Relaxed structures from a DFT study of SiH3SiH2 adsorbed on Si-terminated CoSi2(111) precovered with 3.4 acac per nm²

They can include metastable forms and reference structures, such as a clean host or a free molecule. Learned potentials proposed many of the starting structures, and made any amorphous part.

A slab (C25Co48H35O10Si96), relaxed in rev-vdW-DF2 with the first 72 atoms held:
214
Lattice="13.1029 0 0 -6.5515 11.3475 0 0 0 30" pbc="T T F"
Si 4.368 0 6
Si 10.919 0 6
Si 1.092 1.891 6
Si 7.643 1.891 6
Si -2.184 3.783 6
Si 4.368 3.783 6
Si 1.092 5.674 6
Si 7.643 5.674 6
Si -2.184 7.565 6
Si 4.368 7.565 6
Si -5.46 9.456 6
Si 1.092 9.456 6
Co 2.184 0 6.772
Co 8.735 0 6.772
Co -1.092 1.891 6.772
Co 5.46 1.891 6.772
Co 2.184 3.783 6.772
Co 8.735 3.783 6.772
Co -1.092 5.674 6.772
Co 5.459 5.674 6.772
Co -4.368 7.565 6.772
Co 2.184 7.565 6.772
Co -1.092 9.456 6.772
Co 5.459 9.456 6.772
Si 0 0 7.544
Si 6.551 0 7.544
Si 3.276 1.891 7.544
Si 9.827 1.891 7.544
Si 0 3.783 7.544
Si 6.551 3.783 7.544
Si -3.276 5.674 7.544
Si 3.276 5.674 7.544
Si 0 7.565 7.544
Si 6.551 7.565 7.544
Si -3.276 9.456 7.544
Si 3.276 9.456 7.544
Si 2.184 0 9.088
Si 8.735 0 9.088
Si -1.092 1.891 9.088
Si 5.46 1.891 9.088
Si 2.184 3.783 9.088
Si 8.735 3.783 9.088
Si -1.092 5.674 9.088
Si 5.459 5.674 9.088
Si -4.368 7.565 9.088
Si 2.184 7.565 9.088
Si -1.092 9.456 9.088
Si 5.459 9.456 9.088
Co 0 0 9.861
Co 6.551 0 9.861
Co 3.276 1.891 9.861
Co 9.827 1.891 9.861
Co 0 3.783 9.861
Co 6.551 3.783 9.861
Co -3.276 5.674 9.861
Co 3.276 5.674 9.861
Co 0 7.565 9.861
Co 6.551 7.565 9.861
Co -3.276 9.456 9.861
Co 3.276 9.456 9.861
Si 4.368 0 10.633
Si 10.919 0 10.633
Si 1.092 1.891 10.633
Si 7.643 1.891 10.633
Si -2.184 3.783 10.633
Si 4.368 3.783 10.633
Si 1.092 5.674 10.633
Si 7.643 5.674 10.633
Si -2.184 7.565 10.633
Si 4.368 7.565 10.633
Si -5.46 9.456 10.633
Si 1.092 9.456 10.633
Si 13.074 0.005 12.129
Si 3.274 1.892 12.132
Si 9.812 1.897 12.137
Si -0.033 3.792 12.136
Si 6.525 3.774 12.146
Si 3.258 5.662 12.138
Si 9.81 5.673 12.141
Si -0.031 7.565 12.143
Si 6.526 7.555 12.131
Si -3.281 9.452 12.13
Si 3.257 9.458 12.144
Si -0.024 11.345 12.152
Co 10.883 0.006 12.996
Co 1.049 1.902 12.989
Co 7.619 1.888 12.99
Co 10.877 3.789 13.027
Co 1.052 5.673 13.021
Co 7.606 5.668 13.023
Co -2.214 7.569 13.046
Co 4.332 7.558 13.001
Co 1.064 9.457 13.009
Co 7.601 9.453 12.98
Co -2.204 11.345 13.034
Co 4.341 3.77 13.052
Si 2.158 0.004 13.457
Si 11.995 1.901 13.539
Si 2.166 3.785 13.517
Si 5.447 5.671 13.548
Si 2.167 7.563 13.529
Si 8.713 7.564 13.508
Si 5.446 9.463 13.523
Si 8.726 0.007 13.556
Si 5.467 1.889 13.599
Si 8.718 3.778 13.556
Si -1.106 5.674 13.567
Si -1.094 9.453 13.578
Si 11.685 0.022 15.231
Si 1.875 1.881 15.199
Si 8.367 1.889 15.244
Si 5.17 7.578 15.203
Si -4.692 9.45 15.204
Si 1.86 9.442 15.233
Si -1.425 3.779 15.271
Si 5.165 3.81 15.29
Si 1.867 5.66 15.254
Si 8.425 5.664 15.262
Si -1.383 7.547 15.282
Si -1.399 11.33 15.274
Co -3.573 11.325 15.514
Co 2.996 3.773 15.625
Co -3.554 7.568 15.604
Co 3.007 7.557 15.645
Co 9.507 0.002 15.723
Co -0.284 1.898 15.66
Co 9.506 3.754 15.702
Co -0.296 5.654 15.704
Co 6.265 5.717 15.679
Co -0.294 9.434 15.742
Co 6.253 9.486 15.656
Co 6.203 1.893 15.802
Si 0.841 0.023 16.532
Si 3.996 1.867 16.521
Si 7.425 7.626 16.542
Si -2.559 9.475 16.526
Si 4.064 9.453 16.463
Si 10.666 1.845 16.603
Si 0.862 3.741 16.571
Si 7.277 3.829 16.602
Si -2.558 5.682 16.568
Si 4.018 5.657 16.577
Si 0.861 7.514 16.569
Si 0.756 11.339 16.554
H 5.406 7.283 17.71
H 8.545 2.162 17.824
H -1.264 4.016 17.864
H -1.24 7.763 18.012
O 3.358 1.518 18.089
O 1.025 0.033 18.24
O 1.111 3.71 18.348
O 7.635 7.886 18.316
O -2.783 9.689 18.323
O 10.832 1.62 18.41
O 6.984 3.936 18.39
O 3.773 5.652 18.395
O -2.881 5.776 18.364
O 1.183 7.552 18.35
C 8.726 2.479 18.849
C -1.027 4.47 18.825
C 5.504 7.144 18.784
C -0.914 8.406 18.833
C 0.43 8.294 19.146
C 0.281 4.246 19.224
C 6.753 7.559 19.233
C -1.849 9.383 19.189
C 9.984 2.097 19.303
C 7.781 3.396 19.293
C -2.012 5.354 19.261
C 4.521 6.293 19.268
C 3.226 1.71 19.362
C 1.084 0.408 19.483
H 4.454 3.429 19.53
H 1.416 10.087 19.699
H 12.114 0.151 19.838
H 5.282 1.917 19.875
C 2.114 1.182 20.034
C 4.329 2.456 20.033
C 1.194 9.097 20.149
H 1.386 5.664 20.349
H 2.159 8.613 20.348
H 6.552 10.132 20.338
C 6.512 11.231 20.323
H -1.171 11.008 20.408
C 0.912 4.679 20.503
C -1.865 10.15 20.47
C -2.165 5.927 20.636
C 7.264 7.635 20.638
H -2.872 10.552 20.641
C 10.486 2.151 20.709
H 11.538 2.471 20.725
C 7.584 3.889 20.692
C 4.206 6.058 20.711
H -3.064 6.555 20.669
H 8.115 8.33 20.668
H 1.705 3.968 20.771
H 6.619 4.407 20.759
H 3.885 5.026 20.891
H -1.301 6.563 20.887
H 8.377 4.605 20.967
H 7.627 6.649 20.971
H 3.372 6.717 21.009
H 2.052 1.372 21.107
H 4.159 2.593 21.11
H 0.65 9.259 21.088
H 10.434 1.145 21.162
H 9.884 2.825 21.33
H 0.19 4.754 21.325
H 6.492 7.968 21.345
H -1.554 9.527 21.32
H -0.014 0.265 21.353
H 7.608 3.066 21.421
H -2.23 5.136 21.401
H 5.061 6.298 21.355
